{"formula": "Al2PtNb", "sg": "#123", "xc": "SevenNet-l3i5 (machine-learned potential)", "lowest optical phonon at the zone centre (negative if imaginary) [cm⁻¹]": 97.45}
{"formula": "AlMo2W", "sg": "#131", "xc": "r2SCAN meta-GGA", "energy of formation [eV/atom]": -0.20}
{"formula": "CaBa4Te5", "sg": "#139", "xc": "DFT (PBEsol)", "static permittivity": 16.3}
{"formula": "Fr2CsK3I6", "sg": "C2/m", "xc": "HSEsol+SOC", "calculated band gap [eV]": 4.18}
{"formula": "IrNb", "sg": "#123", "case": "ε = -1.5% along [100], all other strain components zero", "xc": "PET-OMAD-S (machine-learned potential)", "remark": "without LO-TO splitting", "top optical phonon [cm-1]": 214}
{"formula": "CuNaC2", "sg": "#123", "case": "+0.5% [100] uniaxial strain", "xc": "mBEEF", "energy relative to the unstrained cell [meV/atom]": 0.052, "uniaxial stress, positive in tension [GPa]": 0.303}
{"formula": "Hg4MgSe2Te3", "sg": "#160", "xc": "PET-OMat-S (machine-learned potential)", "remark": "without LO-TO splitting", "top optical phonon [cm-1]": 249}
{"formula": "Al2W2NbTi3", "sg": "#107", "xc": "PET-OMAD-S (machine-learned potential)", "transverse speed of sound in a polycrystal [km/s]": 2.757, "elastic Debye temperature [K]": 364.5}
{"formula": "ZnY5", "sg": "#123", "xc": "SCAN", "remark": "doubtful: it includes the strain energy of another functional's geometry", "energy of formation [eV/atom]": -0.12}
{"formula": "Zn2Cd2SeS3", "sg": "#5", "xc": "BEEF-vdW", "volume [Å³/atom]": 24.2}
{"formula": "PtTiGe", "sg": "#194", "xc": "PET-OMAD-S (machine-learned potential)", "bulk modulus [GPa]": 174}
{"formula": "ZrScN", "sg": "#187", "case": "biaxially strained by +0.75% in the (11-20) plane", "xc": "HSEsol", "density of states within about 0.2 eV of the Fermi level [states/eV per atom]": 0.219, "energy relative to the unstrained cell [meV/atom]": 1.537, "mean in-plane stress, positive in tension [GPa]": 2.151}